hybrid DFT (HSE06) gives GeS2 (C2, #5) a theoretical smallest direct gap of 3.88 eV and a mass per unit volume of 1.55 g cm⁻³. As measured, GeS2 (phase not stated) has a density of 2.94 g/cm³ (287 K).
DFT (PBEsol) gives MnP-type VAs a bulk modulus B0 of 157 GPa.
DFT (r2SCAN) predicts that TaCoNiAl (F-43m) has a max. atomic moment of 1.35 μ_B, a saturation magnetization of 0.00 T, a magnitude of the spin polarisation P at the Fermi energy of 0.00 % and an energy of the lowest non-ferromagnetic order relative to the ferromagnetic state of -48.4 meV per magnetic atom.
r2SCAN+U predicts that Fe3AsO6 (R3, #146) (remark: the magnetic order is undecided) has a magnetization M of 0.50 μB/atom.
DFT (r2SCAN) predicts that Ba2HfOS3 (Cmcm) has a mass per unit volume of 5.53 g cm⁻³, an energy relative to competing phases of 29 meV per atom and a cohesive energy (E_coh) of 5.77 eV/atom.
DFT (r2SCAN) gives Sc3TiO2N2 (P4/mmm) an E_f of -2.61 eV/atom.
r2SCAN+rVV10 predicts that Al3CO2 (R-3m, #166) (remark: the magnetic order is undecided) has a magnetization M of 0.10 μB/atom.
DFT (r2SCAN) gives CoPdGa3 (P3m1) a bulk modulus B0 of 144 GPa.